Computed values

gas-phase reaction [Au(triaz)]2 → 2 Au(triaz), triaz: 1,3-diisopropyltriazenido by ωB97M(2)//PBE0-D3(BJ) (remark: not checked against measurements) → ΔH_298K of dissociation 471.5 kJ mol⁻¹
4H-SiC, Er_Si, 1×10²⁰ cm⁻³ defects of charge -1 on quasi-cubic Si sites of the 4H lattice, mean over crystal directions, ignoring scattering by free carriers by PBEsol (partly with r2SCAN force constants) + T-matrix and Boltzmann transport (remark: the same calculation in r2SCAN missed its lab check on dopants that give free carriers; the defect's scattering is probably a little low; from a small supercell, whose images affect the defect strongly) → relative decrease in lattice thermal conductivity κL at 300 K 71 %, extra thermal resistivity at T = 300 K 5.6 m K/kW